First-principles data

r2SCAN+rVV10 run on clean (0001) facet of Ru, reaction [C6H15O3Si]* + Hf(NEtMe)4 → NEtMe* + [C6H15O3Si]Hf(NEtMe)3* (Hf(NEtMe)4 = tetrakis(ethylmethylamido)hafnium) at a full inhibitor layer of trimethoxy(propyl)silane (bound by Si(nPr)(OMe)3 → SiC6H15O3* + ½ H2; 1.9 per nm²), in-plane cell area 1.57 nm² finished: transition-state Bader charge of the reacting Ru atom = 0.14 e, transition-state Bader charge of the reacting O atom = -1.43 e, transition-state Bader charge of the reacting Hf atom = 2.42 e, transition-state Bader charge of the reacting N atom = -1.08 e